Relaxed structures from a DFT study of interstitial Cu at the Se core of the 30° Shockley partial in ZnSe (F-43m)

They can include metastable forms and reference structures, such as a clean host or a free molecule. Learned potentials proposed many of the starting structures, and made any amorphous part.

The defect in the dipole's cell (CuSe288Zn288, charge +1), relaxed in r2SCAN:
577
Lattice="21.4935 -19.6491 0.9503 20.2659 19.6491 -1.1305 0 0 16.0278" pbc="T T T"
Se 11.007 9.381 -0.523
Zn 27.237 10.247 -0.534
Se 27.231 12.676 -0.502
Se 15.696 6.118 -0.365
Zn 24.959 6.97 -0.413
Se 17.987 9.387 -0.374
Se 24.936 9.408 -0.435
Zn 13.331 10.185 -0.429
Zn 20.301 10.209 -0.377
Se 13.351 12.659 -0.431
Se 20.305 12.661 -0.359
Zn 15.681 13.463 -0.363
Zn 22.62 13.494 -0.398
Zn 22.73 3.684 -0.261
Se 22.667 6.129 -0.346
Zn 18.009 6.931 -0.337
Se 22.647 15.943 -0.333
Zn 18.064 16.76 -0.278
Se 20.444 2.852 -0.233
Se 25.248 -0.429 -0.062
Zn 20.61 0.406 -0.075
Zn 27.491 0.461 -0.087
Zn 13.722 0.404 -0.042
Se 16.155 -3.685 0.137
Se 23.118 -3.687 0.1
Zn 18.448 -2.865 0.084
Zn 25.427 -2.888 0.13
Se 30.2 -3.631 0.238
Se 13.912 -6.954 0.317
Se 27.863 -6.953 0.262
Zn 30.183 -6.134 0.335
Zn 11.554 -2.886 0.26
Zn 9.293 -6.201 0.5
Se 9.288 -3.783 0.532
Zn 32.55 -2.917 0.575
Se 37.223 -3.721 0.657
Zn 4.697 -2.858 0.719
Se 4.743 -0.403 0.809
Se 39.679 -0.427 0.798
Se 32.764 -0.42 0.851
Zn 2.483 0.434 0.927
Zn 37.403 0.417 0.852
Zn 9.563 0.371 1.012
Se 37.579 2.865 1.056
Zn 5.113 3.675 1.2
Zn 33.082 3.793 1.199
Se 33.068 6.207 1.264
Zn 30.739 0.667 1.404
Se 9.837 2.789 1.411
Zn 7.517 6.89 1.431
Se 30.754 3.031 1.451
Zn 28.413 7.024 1.453
Se 28.408 9.447 1.459
Zn 26.06 13.466 1.516
Zn 12.207 3.565 1.62
Se 12.171 6.057 1.554
Se 26.133 6.154 1.587
Zn 14.489 6.893 1.626
Se 14.492 9.365 1.581
Se 21.459 9.387 1.625
Zn 16.813 10.184 1.627
Zn 23.765 10.212 1.576
Se 16.832 12.648 1.64
Se 23.751 12.653 1.598
Se 16.958 2.851 1.742
Zn 26.163 3.721 1.664
Se 19.186 6.119 1.672
Zn 21.489 6.94 1.656
Zn 19.153 13.474 1.65
Se 19.196 15.931 1.718
Zn 21.519 16.773 1.685
Se 23.902 2.853 1.751
Zn 19.257 3.668 1.757
Se 21.786 -0.423 1.941
Se 28.708 -0.413 1.941
Zn 17.14 0.402 1.928
Zn 24.065 0.41 1.923
Se 14.862 -0.421 1.978
Se 24.245 -16.768 2.112
Zn 19.638 -15.944 2.133
Se 19.625 -3.683 2.097
Zn 14.974 -2.866 2.132
Zn 21.927 -2.875 2.089
Se 19.701 -13.493 2.209
Se 26.661 -13.512 2.242
Zn 22.026 -12.674 2.196
Se 22.042 -10.218 2.216
Zn 17.414 -9.388 2.245
Zn 24.364 -9.415 2.24
Se 24.354 -6.951 2.2
Se 17.381 -6.945 2.222
Zn 26.674 -6.158 2.25
Zn 19.689 -6.133 2.18
Se 26.638 -3.683 2.155
Zn 28.958 -2.901 2.198
Zn 15.122 -12.638 2.287
Se 29.019 -10.273 2.337
Se 15.101 -10.205 2.319
Zn 12.744 -6.132 2.325
Se 12.694 -3.702 2.272
Zn 31.336 -9.447 2.416
Se 31.349 -6.959 2.357
Zn 10.461 -9.405 2.466
Se 10.447 -6.981 2.501
Zn 33.684 -6.184 2.518
Zn 8.106 -3.03 2.538
Se 33.728 -3.702 2.58
Se 8.043 -0.606 2.591
Se 5.779 -3.752 2.709
Zn 36.08 -2.905 2.665
Se 36.228 -0.437 2.841
Zn 5.865 0.41 2.834
Zn 40.84 0.419 2.814
Se 1.36 -0.416 2.937
Zn 33.985 0.461 2.876
Zn 36.475 3.719 3.072
Se 6.27 2.826 3.211
Se 34.15 2.887 3.182
Zn 31.912 7.019 3.285
Zn 8.672 3.495 3.443
Se 8.678 6.013 3.441
Se 29.592 6.23 3.444
Zn 29.555 3.823 3.47
Zn 10.992 6.876 3.539
Se 11.001 9.362 3.481
Zn 27.236 10.243 3.476
Se 27.227 12.672 3.507
Se 15.689 6.106 3.639
Zn 24.957 6.967 3.594
Se 17.983 9.381 3.633
Se 24.935 9.405 3.572
Zn 13.324 10.176 3.576
Zn 20.297 10.204 3.631
Se 13.348 12.652 3.576
Se 20.302 12.658 3.649
Zn 15.678 13.459 3.644
Zn 22.617 13.489 3.613
Se 13.436 2.809 3.662
Se 27.336 2.885 3.673
Zn 15.738 3.644 3.72
Zn 22.728 3.682 3.745
Se 22.666 6.127 3.661
Zn 18.002 6.923 3.668
Se 22.643 15.939 3.679
Zn 18.063 16.758 3.731
Se 20.442 2.851 3.772
Se 11.366 -0.472 3.942
Se 18.323 -0.419 3.941
Se 25.248 -0.43 3.944
Zn 20.608 0.404 3.928
Zn 27.491 0.461 3.919
Zn 13.612 0.336 3.967
Se 20.767 -16.777 4.129
Zn 23.102 -15.949 4.12
Se 16.149 -3.684 4.143
Se 23.117 -3.687 4.106
Zn 18.444 -2.867 4.09
Zn 25.426 -2.888 4.136
Se 23.172 -13.492 4.198
Zn 18.564 -12.664 4.219
Zn 25.506 -12.693 4.241
Se 18.565 -10.216 4.244
Se 25.529 -10.226 4.249
Zn 20.882 -9.402 4.218
Se 20.86 -6.948 4.187
Zn 16.211 -6.127 4.226
Zn 23.173 -6.146 4.194
Se 30.199 -3.633 4.245
Se 16.245 -13.489 4.279
Zn 13.941 -9.389 4.331
Zn 27.86 -9.438 4.325
Se 13.91 -6.955 4.32
Se 27.863 -6.956 4.268
Zn 30.182 -6.136 4.341
Zn 11.545 -2.832 4.297
Se 11.629 -10.207 4.454
Zn 9.281 -6.178 4.523
Se 9.262 -3.757 4.559
Zn 32.55 -2.918 4.582
Se 37.221 -3.724 4.664
Zn 4.697 -2.878 4.743
Cu 8.314 -0.491 4.816
Se 39.678 -0.429 4.807
Se 4.784 -0.42 4.873
Se 32.764 -0.421 4.857
Zn 37.402 0.416 4.858
Zn 2.511 0.424 4.956
Se 37.579 2.864 5.063
Zn 5.113 3.667 5.212
Zn 33.082 3.793 5.206
Se 33.067 6.208 5.271
Zn 30.739 0.667 5.412
Zn 7.521 6.882 5.421
Se 9.927 2.768 5.516
Se 30.754 3.031 5.458
Zn 28.413 7.023 5.461
Se 28.408 9.446 5.467
Zn 26.075 13.485 5.526
Zn 12.238 3.631 5.63
Se 12.191 6.099 5.565
Se 26.133 6.154 5.594
Zn 14.511 6.913 5.632
Se 14.499 9.379 5.588
Se 21.463 9.392 5.632
Zn 16.819 10.192 5.634
Zn 23.769 10.221 5.583
Se 16.834 12.653 5.647
Se 23.764 12.663 5.606
Se 16.957 2.852 5.742
Zn 26.163 3.72 5.671
Se 19.188 6.121 5.678
Zn 21.491 6.944 5.662
Zn 19.155 13.476 5.659
Se 19.197 15.933 5.726
Zn 21.52 16.774 5.699
Se 23.902 2.853 5.757
Zn 19.257 3.67 5.761
Se 21.787 -0.423 5.945
Se 28.708 -0.413 5.948
Zn 17.148 0.405 5.927
Zn 24.066 0.41 5.928
Se 14.872 -0.426 5.968
Zn 10.391 0.341 5.992
Se 24.249 -16.775 6.119
Zn 19.639 -15.944 6.141
Se 19.626 -3.684 6.101
Zn 14.98 -2.867 6.147
Zn 21.927 -2.874 6.095
Se 19.701 -13.494 6.215
Se 26.663 -13.517 6.244
Zn 22.025 -12.674 6.203
Se 22.041 -10.217 6.222
Zn 24.363 -9.414 6.245
Se 24.353 -6.95 6.206
Se 17.381 -6.946 6.227
Zn 19.688 -6.133 6.186
Se 26.637 -3.683 6.161
Zn 28.958 -2.901 6.204
Zn 15.122 -12.639 6.294
Se 29.021 -10.28 6.337
Se 15.101 -10.206 6.325
Zn 17.414 -9.389 6.251
Zn 12.746 -6.15 6.334
Zn 26.674 -6.158 6.255
Se 12.702 -3.72 6.274
Zn 31.336 -9.452 6.42
Se 31.349 -6.962 6.363
Zn 10.46 -9.407 6.472
Se 10.446 -6.983 6.507
Zn 33.684 -6.185 6.524
Se 33.728 -3.703 6.587
Zn 8.114 -2.918 6.591
Se 5.806 -3.729 6.726
Zn 36.081 -2.905 6.672
Se 36.228 -0.437 6.849
Zn 40.84 0.42 6.82
Se 1.358 -0.417 6.949
Zn 5.962 0.419 6.891
Zn 33.986 0.46 6.882
Se 8.181 -0.519 7.056
Zn 36.475 3.718 7.078
Se 6.29 2.857 7.217
Se 34.15 2.886 7.187
Zn 31.912 7.021 7.292
Se 8.679 6.058 7.45
Zn 8.687 3.563 7.455
Zn 29.555 3.824 7.477
Se 29.592 6.231 7.452
Se 11.006 9.377 7.491
Zn 27.238 10.249 7.483
Se 27.233 12.678 7.516
Se 15.702 6.121 7.648
Zn 11 6.893 7.552
Zn 24.959 6.971 7.601
Se 17.99 9.389 7.64
Se 24.937 9.409 7.579
Zn 13.33 10.184 7.584
Zn 20.304 10.21 7.638
Se 13.351 12.659 7.583
Zn 22.624 13.495 7.621
Se 13.467 2.843 7.674
Se 27.336 2.886 7.68
Zn 15.773 3.663 7.731
Se 22.668 6.13 7.667
Zn 18.015 6.933 7.676
Se 20.308 12.663 7.656
Zn 15.681 13.463 7.652
Se 22.652 15.943 7.687
Zn 18.066 16.76 7.74
Se 20.444 2.854 7.777
Zn 22.73 3.685 7.751
Se 18.331 -0.417 7.942
Zn 20.614 0.407 7.933
Zn 27.491 0.462 7.925
Se 11.491 -0.454 8.048
Se 25.248 -0.428 7.95
Zn 13.747 0.402 7.973
Se 20.768 -16.777 8.136
Zn 23.104 -15.95 8.128
Se 23.118 -3.686 8.112
Zn 18.451 -2.865 8.097
Zn 25.426 -2.887 8.141
Se 23.174 -13.492 8.202
Zn 18.564 -12.664 8.226
Zn 25.508 -12.692 8.243
Se 18.566 -10.216 8.25
Zn 20.882 -9.401 8.225
Se 20.86 -6.948 8.193
Zn 16.215 -6.131 8.233
Zn 23.173 -6.145 8.199
Se 16.158 -3.688 8.15
Se 16.245 -13.489 8.285
Se 25.53 -10.226 8.253
Zn 13.942 -9.393 8.339
Zn 27.861 -9.44 8.325
Se 13.914 -6.96 8.329
Se 27.863 -6.957 8.271
Zn 30.182 -6.136 8.346
Se 30.199 -3.633 8.25
Zn 11.538 -2.899 8.274
Se 11.628 -10.204 8.463
Zn 9.289 -6.176 8.532
Se 9.27 -3.76 8.57
Zn 32.549 -2.918 8.588
Se 37.223 -3.721 8.672
Zn 4.704 -2.859 8.754
Se 39.681 -0.427 8.815
Se 4.777 -0.409 8.875
Se 32.762 -0.421 8.863
Zn 37.404 0.417 8.866
Zn 2.516 0.431 8.964
Se 37.58 2.865 9.07
Zn 5.122 3.678 9.216
Zn 33.082 3.791 9.212
Se 33.068 6.206 9.276
Zn 30.738 0.667 9.419
Zn 7.516 6.903 9.432
Se 9.917 2.798 9.507
Se 30.754 3.031 9.465
Zn 28.414 7.028 9.468
Se 28.409 9.451 9.475
Zn 26.08 13.5 9.533
Zn 12.24 3.624 9.645
Se 12.194 6.098 9.572
Se 26.134 6.157 9.601
Zn 14.513 6.916 9.64
Se 14.502 9.383 9.596
Se 21.468 9.397 9.639
Zn 16.823 10.195 9.641
Zn 23.774 10.227 9.59
Se 23.77 12.669 9.614
Zn 26.164 3.723 9.678
Se 19.195 6.127 9.686
Zn 21.498 6.949 9.67
Se 16.838 12.657 9.654
Zn 19.16 13.48 9.666
Se 19.203 15.936 9.734
Zn 21.529 16.778 9.706
Se 16.972 2.858 9.755
Se 23.903 2.855 9.764
Zn 19.27 3.676 9.77
Zn 10.121 0.352 9.903
Zn 17.179 0.411 9.938
Zn 24.068 0.412 9.936
Se 14.907 -0.421 9.984
Se 21.789 -0.421 9.952
Se 28.706 -0.413 9.955
Se 24.254 -16.767 10.126
Zn 19.639 -15.944 10.147
Se 19.629 -3.683 10.109
Zn 14.99 -2.869 10.149
Zn 21.93 -2.873 10.102
Se 19.701 -13.493 10.221
Zn 22.025 -12.673 10.208
Se 22.041 -10.217 10.228
Zn 24.363 -9.413 10.249
Se 17.384 -6.946 10.235
Se 24.354 -6.949 10.212
Zn 19.691 -6.133 10.193
Se 26.637 -3.681 10.166
Zn 28.958 -2.9 10.211
Se 26.662 -13.506 10.25
Zn 15.124 -12.641 10.3
Se 29.019 -10.263 10.345
Se 15.104 -10.208 10.332
Zn 17.416 -9.39 10.259
Zn 26.673 -6.156 10.259
Zn 12.749 -6.144 10.338
Se 12.708 -3.712 10.274
Zn 31.337 -9.442 10.428
Se 31.35 -6.954 10.37
Zn 10.461 -9.398 10.482
Se 10.448 -6.973 10.522
Zn 33.685 -6.181 10.531
Se 33.727 -3.7 10.594
Zn 8.125 -2.859 10.574
Se 5.822 -3.718 10.728
Zn 36.08 -2.903 10.678
Zn 6.013 0.418 10.85
Zn 40.846 0.421 10.829
Se 36.225 -0.435 10.853
Zn 33.983 0.462 10.888
Se 8.181 -0.515 10.973
Se 1.365 -0.412 10.958
Zn 36.475 3.719 11.085
Se 6.289 2.865 11.22
Se 34.15 2.887 11.195
Zn 31.914 7.016 11.297
Zn 8.675 3.575 11.453
Zn 29.555 3.824 11.484
Se 8.678 6.072 11.453
Se 29.593 6.231 11.458
Se 11.007 9.383 11.496
Zn 27.241 10.257 11.491
Se 27.237 12.687 11.523
Zn 11 6.9 11.555
Zn 24.961 6.976 11.609
Se 17.993 9.392 11.647
Se 24.941 9.414 11.587
Zn 13.331 10.188 11.59
Zn 20.307 10.215 11.645
Se 13.351 12.661 11.59
Zn 22.63 13.502 11.626
Se 13.47 2.842 11.682
Se 27.336 2.886 11.686
Zn 15.774 3.666 11.74
Se 15.705 6.123 11.655
Se 22.671 6.134 11.675
Zn 18.017 6.936 11.683
Se 20.314 12.668 11.663
Zn 15.682 13.464 11.657
Se 22.666 15.952 11.694
Zn 18.063 16.761 11.743
Se 20.449 2.856 11.787
Zn 22.734 3.688 11.76
Se 11.489 -0.464 11.919
Zn 20.622 0.409 11.944
Zn 27.49 0.461 11.933
Se 18.339 -0.416 11.958
Se 25.247 -0.429 11.958
Zn 13.732 0.397 11.973
Se 20.769 -16.775 12.142
Zn 23.104 -15.947 12.131
Se 23.118 -3.686 12.12
Zn 18.455 -2.865 12.104
Zn 25.427 -2.888 12.15
Se 23.172 -13.49 12.209
Zn 18.565 -12.663 12.233
Zn 25.504 -12.685 12.247
Zn 20.883 -9.401 12.232
Se 20.861 -6.947 12.201
Zn 16.218 -6.13 12.24
Zn 23.174 -6.145 12.207
Se 16.161 -3.686 12.157
Se 16.246 -13.488 12.293
Se 18.567 -10.215 12.258
Se 25.528 -10.219 12.259
Zn 13.945 -9.393 12.344
Zn 27.857 -9.425 12.33
Se 13.918 -6.96 12.332
Se 27.862 -6.946 12.278
Se 30.2 -3.629 12.258
Zn 11.533 -2.883 12.28
Zn 30.183 -6.131 12.354
Se 11.632 -10.21 12.464
Zn 9.288 -6.147 12.543
Se 9.26 -3.73 12.579
Zn 32.55 -2.915 12.596
Se 37.222 -3.72 12.678
Zn 4.722 -2.844 12.75
Se 39.672 -0.426 12.815
Se 4.813 -0.393 12.864
Se 32.764 -0.419 12.871
Zn 37.398 0.419 12.87
Zn 2.541 0.428 12.967
Se 37.579 2.866 13.077
Zn 5.11 3.685 13.208
Zn 33.082 3.793 13.22
Se 33.068 6.208 13.285
Zn 30.739 0.667 13.426
Zn 7.506 6.926 13.423
Se 9.91 2.805 13.497
Se 30.754 3.032 13.472
Zn 28.414 7.024 13.474
Se 28.41 9.447 13.479
Zn 26.089 13.516 13.537
Zn 12.231 3.63 13.641
Se 12.193 6.102 13.576
Se 26.134 6.155 13.608
Zn 14.512 6.916 13.645
Se 14.501 9.383 13.602
Se 21.47 9.4 13.646
Zn 16.822 10.194 13.647
Zn 23.776 10.233 13.596
Se 23.778 12.678 13.62
Zn 26.164 3.722 13.685
Se 19.193 6.127 13.694
Zn 21.497 6.951 13.677
Se 16.836 12.656 13.66
Zn 19.157 13.479 13.67
Se 19.198 15.935 13.737
Zn 21.521 16.776 13.704
Zn 10.182 0.337 13.764
Se 16.968 2.857 13.763
Se 23.903 2.854 13.772
Zn 19.266 3.676 13.778
Zn 17.167 0.409 13.945
Zn 24.068 0.411 13.945
Se 14.893 -0.42 13.988
Se 21.788 -0.422 13.965
Se 28.707 -0.412 13.962
Se 24.251 -16.766 14.131
Se 19.628 -3.682 14.118
Zn 21.93 -2.874 14.11
Zn 19.639 -15.943 14.153
Se 19.702 -13.492 14.229
Zn 22.026 -12.672 14.216
Se 22.042 -10.216 14.236
Se 17.383 -6.945 14.244
Se 24.354 -6.949 14.221
Zn 19.69 -6.133 14.202
Se 26.638 -3.681 14.176
Zn 14.988 -2.867 14.154
Zn 28.958 -2.9 14.219
Se 26.658 -13.499 14.254
Zn 15.123 -12.638 14.308
Se 15.102 -10.205 14.341
Se 29.017 -10.246 14.348
Zn 17.415 -9.389 14.266
Zn 24.365 -9.413 14.26
Zn 26.674 -6.157 14.271
Zn 12.755 -6.147 14.341
Se 12.711 -3.718 14.271
Zn 31.339 -9.44 14.435
Se 31.351 -6.952 14.378
Zn 10.464 -9.412 14.481
Se 10.456 -6.989 14.511
Zn 33.686 -6.18 14.539
Se 33.728 -3.699 14.601
Zn 8.155 -2.85 14.613
Se 5.841 -3.694 14.735
Zn 36.081 -2.903 14.686
Zn 40.831 0.423 14.827
Se 1.346 -0.413 14.942
Se 8.211 -0.437 14.942
Se 36.228 -0.435 14.862
Zn 5.976 0.444 14.867
Zn 33.985 0.461 14.897
Zn 36.475 3.719 15.093
Se 6.276 2.881 15.221
Se 34.15 2.887 15.202
Zn 31.913 7.019 15.306
Zn 8.655 3.637 15.422
Se 8.668 6.108 15.444
Zn 29.555 3.824 15.491
Se 29.593 6.231 15.465
Zn 11.004 6.897 15.563
Se 13.458 2.839 15.68
Se 27.336 2.885 15.694
Zn 15.765 3.661 15.747
Se 11.492 -0.484 15.876
Se 18.325 -0.416 15.969
Se 20.767 -16.775 16.149
Zn 23.103 -15.946 16.137
Se 23.174 -13.489 16.217
Zn 18.565 -12.663 16.24
Zn 20.883 -9.402 16.24
Se 20.86 -6.948 16.209
Zn 16.214 -6.128 16.248
Zn 23.174 -6.146 16.215
Se 16.245 -13.488 16.3
Zn 25.509 -12.691 16.26
Se 18.566 -10.215 16.266
Se 25.53 -10.224 16.271
Zn 27.86 -9.436 16.348
Zn 13.942 -9.388 16.353
Se 11.629 -10.206 16.475
